## VTcCl6 (P31m, trigonal)
r2SCAN+U results
E_f: -1.25 eV/atom

## VCrReMn (P4/nmm, tetragonal)
r²SCAN results
E_f: -0.11 eV/atom

## MgZrN2 (R-3m)
HSE06 results
E_f: -1.48 eV/atom

## Y4Te3S4 (C2/m, monoclinic)
HSEsol results
E_f: -1.96 eV/atom